Formula & Space group & System & Theory & Remark & Net spin on all the Ba atoms [electrons] & Net spin on all the F atoms [electrons] & Net spin on all the Hf atoms [electrons] & Net spin on all the O atoms [electrons] \\
\hline
monoclinic HfO2 & P21/c & Ba on Hf's site next to interstitial F, charge 0, spin 1/2, about C1 symmetry & HSE06 & a lower, rearranged state exists & 0.04 & 0.00 & -0.03 & 0.99 \\